Simulation summary

Bi(OH)F₂ [P1] by r2SCAN+rVV10 → net magnetic moment 0.0 μB/atom
cerium palladium phosphide CePd₂P₂ [I4/mmm] by r2SCAN → computed band gap 0.0 eV